Computed values

Calculations on Ge<sub>4</sub>Te<sub>3</sub>SSe<sub>4</sub> (space group P1) with PET-MAD-S 1.6+D3(BJ) (machine-learned potential) (remark: doubtful: the cell and its end members may not have kept one structure) yield a mixing energy relative to GeSSe and GeTeSe in the P21/c structure of 6.386 meV atom⁻¹.
Calculations on Ge4TeS3Se4 (space group P1) with rev-vdW-DF2 (remark: doubtful: the cell and its end members may not have kept one structure) yield a mixing energy relative to GeSSe and GeTeSe in the P21/c structure of 12.59 meV atom⁻¹.